Simulation summary

formula	case	method	remark	¹⁷O isotropic hyperfine coupling constant [MHz]	principal ¹⁷O hyperfine coupling constant of smallest magnitude [MHz]	principal ¹⁷O HFCC (middle in magnitude) [MHz]	¹⁷O hyperfine coupling A<sub>zz</sub> (largest-magnitude principal value) [MHz]
amorphous In-Ga-Zn oxide (In:Ga:Zn = 1:1:4)	O atom (neighbours Zn at 1.95 Å (which has 3 O), Zn at 1.98 Å (4 O), Zn at 1.99 Å (4 O), In at 2.24 Å (6 O); 3.02 Å from the defect) at an O vacancy (charge +1; the missing O was bonded to 1 In and 2 Zn; nearest metals Zn at 1.6 Å, Zn at 1.7 Å, Zn at 2.7 Å, In at 3.0 Å and In at 3.1 Å)	LAK on r2SCAN geometries	not checked against measurements; a learned potential made the glass; it may ionize in a larger cell; this form is never the stable one in HSE06	-75.5	-64.2	-64.5	-97.8